Simulation summary

clean W(110) vs. a-Si₃N₄ bearing 4.3 NH₂/nm² and 4.3 NH/nm², initial uptake of MoOF4 after the inhibitor bis(dimethylamino)dimethylsilane (100 Pa; a layer with a one-molecule gap in each cell wherever it stays), under 10 Pa of precursor / transition-state theory on rev-vdW-DF2//r2SCAN+rVV10 (no better than guessing on published processes) (remark: this method missed its lab check on sticking probabilities; first steps on ideal surfaces, not a film's selectivity; one patch of a glass that a learned potential made; the slab has a lower form; this approach missed its lab check on selectivity; uptake on W(110) may be too high) / base-10 logarithm of the uptake rate on W(110) relative to Si₃N₄ at 250 °C 0.0 / base-10 logarithm of the uptake rate on W(110) relative to Si₃N₄ at 400 °C 0.1 / base-10 logarithm of the uptake rate on W(110) relative to Si₃N₄ at 550 °C 0.2